DFT results

When the (110) surface of Rb3PSe4 [I-43m] is calculated with band alignment in G0W0 (on r2SCAN's bands), the G₀W₀ ionisation potential (IP) is 4.70 eV and the one-shot GW electron affinity at the most stable facet is 0.94 eV.

We ran G0W0@r2SCAN, with the vacuum from r2SCAN on the (010) surface plane of O7 Sn2 Ta2 [Cmc2_1, orthorhombic] and found that its G₀W₀ ionisation potential (IP) is 7.21 eV and its electron affinity χ at the G_0W_0 level is 3.87 eV.

We ran band alignment in G0W0 (on r2SCAN's bands) on the (100) surface plane of Bi4 S3 Te3 [Cm, monoclinic] (remark: from the mean of two unlike faces) and found that its G₀W₀ ionisation potential (IP) is 5.74 eV and its one-shot GW electron affinity at the most stable facet is 5.03 eV.

We ran band alignment in G0W0 (on r2SCAN's bands) on the (0001) surface plane of Hg1 O2 Pb1 [R-3m, rhombohedral] (remark: a learned potential puts a cut that couldn't be used 0.32 J/m² lower; the crystal distorts in a learned potential) and found that its G₀W₀ ionisation potential (IP) is 4.95 eV, its electron affinity χ at the G_0W_0 level is 2.73 eV, its G0W0 hole injection barrier from silicon at the most stable surface is -0.98 eV, its G0W0 min(CBO, VBO) vs. Si is -0.98 eV and its CBO vs Si (G0W0, most stable face) is 1.89 eV.

When the (110) surface plane of Cd1 Ge1 S4 Sr1 [Ama2, orthorhombic] is calculated with band alignment in G0W0 (on r2SCAN's bands), the G₀W₀ ionisation potential (IP) is 7.44 eV and the electron affinity χ at the G_0W_0 level is 3.50 eV.

We ran band alignment in G0W0 (on r2SCAN's bands) on the (151) surface plane of Ag1 Bi5 Nb4 O18 [Cm, monoclinic] (remark: from the mean of two unlike faces) and found that its G₀W₀ ionisation potential (IP) is 7.35 eV and its electron affinity χ at the G_0W_0 level is 3.66 eV.

When the (100) surface plane of CuAu-I ordered InGaAs2 is calculated with band alignment in G0W0 (on r2SCAN's bands), the G₀W₀ ionisation potential (IP) is 5.57 eV and the one-shot GW electron affinity at the most stable facet is 4.87 eV.

When the (10-1) surface of InGa3N4 [Cm] is calculated with band alignment in G0W0 (on r2SCAN's bands) (remark: from the mean of two faces 1.0 eV apart), the G₀W₀ ionisation potential (IP) is 6.57 eV, the electron affinity χ at the G_0W_0 level is 4.22 eV, the G0W0 driving force for photocatalytic hydrogen evolution at pH 7 is -0.19 eV, the depth of the G₀W₀ valence band maximum below the water oxidation level at pH 7 is 1.31 eV and the limiting overpotential available for splitting neutral water at the most stable facet from one-shot GW is -0.19 eV.

When the (10-12) surface plane of Cl2 Cs1 Hg1 N1 O3 [P6_3/mmc, hexagonal] is calculated with band alignment in G0W0 (on r2SCAN's bands), the G₀W₀ ionisation potential (IP) is 8.84 eV and the electron affinity χ at the G_0W_0 level is 2.67 eV.

When the (100) surface plane of Ga1 O3 Sc1 [C2/m, monoclinic] is calculated with band alignment in G0W0 (on r2SCAN's bands), the G₀W₀ ionisation potential (IP) is 8.06 eV and the one-shot GW electron affinity at the most stable facet is 1.96 eV.

When the (100) surface plane of O12 Ra1 Sr3 Ti4 [I4mm, tetragonal] is calculated with band alignment in G0W0 (on r2SCAN's bands) (remark: from the mean of two faces 3.1 eV apart), the G₀W₀ ionisation potential (IP) is 5.87 eV and the one-shot GW electron affinity at the most stable facet is 2.26 eV.

When the (010) surface of MgZn2Te3 [Cc] is calculated with band alignment in G0W0 (on r2SCAN's bands), the G₀W₀ ionisation potential (IP) is 6.53 eV and the one-shot GW electron affinity at the most stable facet is 3.53 eV.

We ran band alignment in G0W0 (on r2SCAN's bands) on the (010) surface plane of Si1 Te1 [Cmc2_1, orthorhombic] and found that its G₀W₀ ionisation potential (IP) is 5.31 eV, its electron affinity χ at the G_0W_0 level is 4.13 eV, its G0W0 driving force for photocatalytic hydrogen evolution at pH 7 is -0.10 eV, its depth of the G₀W₀ valence band maximum below the water oxidation level at pH 7 is 0.06 eV and its limiting overpotential available for splitting neutral water at the most stable facet from one-shot GW is -0.10 eV.

We ran band alignment in G0W0 (on r2SCAN's bands) on the (100) surface plane of Ba4 Li1 O12 Sb3 [Im-3m, cubic] and found that its G₀W₀ ionisation potential (IP) is 5.58 eV, its electron affinity χ at the G_0W_0 level is 1.53 eV, its G0W0 driving force for photocatalytic hydrogen evolution at pH 7 is 2.50 eV, its depth of the G₀W₀ valence band maximum below the water oxidation level at pH 7 is 0.32 eV and its limiting overpotential available for splitting neutral water at the most stable facet from one-shot GW is 0.32 eV.

When the (01-120) surface plane of As4 Cd1 In4 Se1 [R3m, rhombohedral] is calculated with band alignment in G0W0 (on r2SCAN's bands), the G₀W₀ ionisation potential (IP) is 5.62 eV and the one-shot GW electron affinity at the most stable facet is 5.28 eV.

We ran band alignment in G0W0 (on r2SCAN's bands) on the (011) surface plane of O1 S2 Y2 [P2_1/c, monoclinic] (remark: about 0.7 eV more on a face of like energy) and found that its G₀W₀ ionisation potential (IP) is 6.62 eV and its one-shot GW electron affinity at the most stable facet is 2.54 eV.

When the (010) surface of Cs2NaAlP2 [Ibam] is calculated with band alignment in G0W0 (on r2SCAN's bands), the G₀W₀ ionisation potential (IP) is 2.28 eV and the electron affinity χ at the G_0W_0 level is -0.42 eV.

When the (100) surface plane of Na2 O7 Si2 Zn2 [Ama2, orthorhombic] is calculated with band alignment in G0W0 (on r2SCAN's bands), the G₀W₀ ionisation potential (IP) is 7.92 eV and the one-shot GW electron affinity at the most stable facet is 1.23 eV.

When the (110) surface plane of As2 Cd1 [I4_122, tetragonal] is calculated with band alignment in G0W0 (on r2SCAN's bands), the G₀W₀ ionisation potential (IP) is 4.99 eV and the electron affinity χ at the G_0W_0 level is 4.05 eV.

We ran band alignment in G0W0 (on r2SCAN's bands) on the (11-20) surface of InGeSe [R-3m] (against: water) and found that its G₀W₀ ionisation potential (IP) is 5.46 eV, its electron affinity χ at the G_0W_0 level is 4.67 eV, its G0W0 driving force for photocatalytic hydrogen evolution at pH 7 is -0.64 eV, its depth of the G₀W₀ valence band maximum below the water oxidation level at pH 7 is 0.21 eV and its minimum band-edge margin for straddling the water redox potentials at neutral pH at the G₀W₀ level is -0.64 eV.

When the (001) surface plane of O1 Sn1 [Cmce, orthorhombic] is calculated with band alignment in G0W0 (on r2SCAN's bands), the G₀W₀ ionisation potential (IP) is 5.93 eV and the one-shot GW electron affinity at the most stable facet is 3.59 eV. Experiment gives O1 Sn1 (P4/nmm) an ionisation energy of 4.65 eV (film, p-type, measured in air, photoelectron spectroscopy in air) and an electron affinity of 3.8 eV (printed film about 4 nm thick, UPS).

We ran G0W0@r2SCAN, with the vacuum from r2SCAN on the (0001) surface of Ca3(PO4)2 [R-3m] (atoms: as cut) and found that its G₀W₀ ionisation potential (IP) is 5.33 eV and its electron affinity χ at the G_0W_0 level is -3.58 eV.

When the (100) surface of SrSb2O4 [C2/m] is calculated with band alignment in G0W0 (on r2SCAN's bands), the G₀W₀ ionisation potential (IP) is 6.56 eV and the electron affinity χ at the G_0W_0 level is 1.79 eV.

When the (110) surface plane of Cd1 Hg1 Mg2 Se4 [I-42m, tetragonal] is calculated with band alignment in G0W0 (on r2SCAN's bands) (remark: from the mean of two faces 0.4 eV apart), the G₀W₀ ionisation potential (IP) is 7.10 eV and the electron affinity χ at the G_0W_0 level is 4.72 eV.